MACE-MPA-0 (machine-learned potential) predicts that Hf3Ni4 in I4/mmm has a bulk modulus of 126 GPa.
DFT-PBEsol gives LaCdPS in R-3m a formation energy of -1.2 eV per atom.